DFT results

Formula; Method; Remark; Result
surface step Ru(CH₂C(CH)CH₂)(CO)₃* → Ru(CO)₃* + CH₂C(CH)CH₂* on the Ru(0001) surface; harmonic transition-state theory on rev-vdW-DF2; "this method missed its lab check on barriers; a ligand is bound by another atom than usual; only an estimate, as no saddle converged"; "log10(kf/s⁻¹) at 200 °C 7.8; log10(kf/s⁻¹) at 300 °C 8.9; log10(kf/s⁻¹) at 400 °C 9.6"
reaction of adsorbed cyclo[C(CHCH₃)CHCH(O)CHCHCH] with adsorbed O to adsorbed cyclo[C(CHCH₂)CHCH(O)CHCHCH] and OH on Mo(111); harmonic transition-state theory on rev-vdW-DF2; this method missed its lab check on barriers; "log10 of the forward rate constant in site⁻¹ s⁻¹ at 200 °C and unit coverages 4.7; log10 of the forward rate constant in site⁻¹ s⁻¹ at 300 °C and unit coverages 6.1; log10 of the forward rate constant in site⁻¹ s⁻¹ at 400 °C and unit coverages 7.1; common logarithm of the rate constant of the back reaction in s⁻¹ per site, at 300 °C and unit coverages 7.6"